[LAK on r2SCAN geometries] low-density amorphous InGaZnO4 (4.75 g/cm³), O atom (bonded to 1 In, 1 Ga and 1 Zn; to 2 In, 1 Ga and 1 Zn without the defect; 2.98 Å from the defect) at an O vacancy (charge 0; the missing O was bonded to 1 In, 1 Ga and 2 Zn; nearest metals Zn at 2.1 Å, Ga at 2.2 Å, In at 2.3 Å, Zn at 2.4 Å and Zn at 3.0 Å) (remark: such values missed their lab check; a learned potential made the glass; the sign means little, as η is near 1): ¹⁷O QCC (C_Q) = 3.46 MHz